A neutral Vac_Ru center in TiV₂Ru [#71] (Ru-rich chemical potentials) was studied in r2SCAN, where its defect formation enthalpy ΔHf equals 3.63 eV. A neutral O vacancy in Mg3CdO4 [Pmn21] (site 2a at 0 0.2 0.63, O-rich) was studied in r2SCAN, where its defect formation enthalpy ΔHf equals 5.05 eV. A neutral Y vacancy in YSc3O6 [P21/m] (Y-rich) was studied in r2SCAN, where its defect formation enthalpy ΔHf equals 12.42 eV. A neutral V_Mg center in MgCd₃Te₄ [#215] (Mg-rich chemical potentials) was studied in r2SCAN+rVV10, where its defect formation enthalpy ΔHf equals 4.02 eV. Within r2SCAN, a neutral Fe vacancy in Fe3Si [Fm-3m] (site 4a at 0 0 0, Fe-rich) is found to have a defect formation enthalpy ΔHf of 0.57 eV. A neutral V_Cr center in CoCrO₄ [#63] (Cr-rich chemical potentials) was studied in r2SCAN+U, where its defect formation enthalpy ΔHf equals 9.11 eV. Within r2SCAN, a neutral V_F center in ZnSiF₆ [#163] (F-rich chemical potentials) is found to have a defect formation enthalpy ΔHf of 6.32 eV. A neutral V_Sn center in MnSn₂ [#140] (Sn-rich chemical potentials) was studied in r2SCAN, where its defect formation enthalpy ΔHf equals 0.93 eV. Within r2SCAN, a neutral V_N center in Zn₂SnGeN₄ [#82] (N-rich chemical potentials) is found to have a defect formation enthalpy ΔHf of 1.71 eV. A neutral V_S center in Mo₃S₄ [#2] (2i, frac. coords. 0.06 0.77 0.98, μ_S at the S-rich limit) was studied in r2SCAN, where its defect formation enthalpy ΔHf equals 3.25 eV. Within r2SCAN, a neutral V_Ti center in TiCoAs [#62] (Ti-rich chemical potentials) is found to have a defect formation enthalpy ΔHf of 2.50 eV. A neutral V_Sr center in SrSe₃ [#113] (Sr-rich chemical potentials) was studied in r2SCAN+rVV10, where its defect formation enthalpy ΔHf equals 6.39 eV. Within r2SCAN, a neutral C vacancy in Zr3V3C [Fd-3m] (C-rich) is found to have a defect formation enthalpy ΔHf of 1.91 eV. Within r2SCAN, a neutral Bi vacancy in Bi2Cu2O2SeS [P4mm] (site 1a at 0 0 0, Bi-rich) is found to have a defect formation enthalpy ΔHf of 1.15 eV. A neutral V_La center in La₂MgMnO₆ [#148] (La-rich chemical potentials) was studied in r2SCAN+U, where its defect formation enthalpy ΔHf equals 13.71 eV. Within r2SCAN, a neutral V_Se center in YBO₂Se [#36] (Se-rich chemical potentials) is found to have a defect formation enthalpy ΔHf of 4.95 eV.